Calculated properties

r2SCAN with semicore states predicts that a Ga atom (bonded to 4 O at 1.82 to 1.90 Å) (the higher in coupling of 2 such) in amorphous phase of InGaZnO4 (270 K/ps quench) (pristine, quenched model 6) (remark: such values missed their lab check; a learned potential made the glass) has a ⁷¹Ga quadrupolar coupling constant C_Q of 22.6 MHz.